DFT results

A C atom (in C2H5S; bonded to 2 H, C and S) of reacted EtSH (split into C2H5S (on Zr) and H (on O)) on bare monoclinic-phase ZrO2 (001) substrate (adsorption density 0.93 nm⁻²) was studied in r2SCAN+rVV10 (remark: the surface is metastable, as it has a lower form; other products may be lower), where its bonded C–H distance equals 1.09 Å, its d_C-C equals 1.52 Å, its bonded C–S distance equals 1.83 Å and its height along the surface normal, measured from the adsorbate-free slab's topmost heavy atom equals 1.9 Å.